First-principles data

the gas-phase dissociative ionization e⁻ + GaCl2(OMe) → GaCl(OMe) + Cl⁺ + 2 e⁻; ωB97M-V//ωB97X-D3(BJ) (remark: not checked against measurements); reaction threshold energy from thermochemistry at 0 K 17.18 eV
SiCl⁺ + O + 2e⁻ channel in electron ionization of gaseous SiOCl; B2GP-PLYP-D3(BJ)//ωB97X-D3(BJ) (remark: not checked against measurements); reaction threshold energy from thermochemistry at 0 K 12.87 eV
gas-phase ion-pair formation e⁻ + Cu(hfac) → Cu⁺ + hfac⁻ + e⁻, hfac: hexafluoroacetylacetonato; r2SCAN-D4//ωB97X-D3(BJ) (remark: not checked against measurements); reaction threshold energy from thermochemistry at 0 K 8.07 eV
the gas-phase dissociative electron attachment e⁻ + ZrF2(OH)2 → ZrF(OH)2 + F⁻; PBE0-D3(BJ)//ωB97X-D3(BJ) (remark: not checked against measurements); reaction threshold energy from thermochemistry at 0 K 3.34 eV